{"compound": "polar orthorhombic (Pca21) ZrO2 with Se on 1.56% of the anion sites", "system": "unstrained Zr32O63Se supercell", "method": "HSE06", "remark": "not checked against measurements", "Hill average of the bulk modulus, K_H [GPa]": 197, "Hill shear modulus, G_H [GPa]": 103}
{"compound": "monoclinic (P21/c) HfO2", "system": "stress-free", "method": "r2SCAN+rVV10", "remark": "not checked against measurements", "Hill average of the bulk modulus, K_H [GPa]": 192, "Hill shear modulus, G_H [GPa]": 105}
{"compound": "erbium-doped HfO2 in the polar Pca2_1 phase, Er on 12.5% of cation sites with compensating V_O on 3.12% of O sites", "system": "unstressed, disorder represented by a single Hf28Er4O62 quasirandom cell", "method": "PBEsol", "remark": "not checked against measurements", "Hill average of the bulk modulus, K_H [GPa]": 204, "Hill shear modulus, G_H [GPa]": 88}
{"compound": "polar orthorhombic (Pca21) HfO2 with Sc on 6.25% of the cation sites and Nb on 6.25% of the cation sites", "system": "stress-free, one quasi-random Hf28Sc2Nb2O64 cell", "method": "PBEsol", "remark": "not checked against measurements", "Hill average of the bulk modulus, K_H [GPa]": 214, "Hill shear modulus, G_H [GPa]": 111}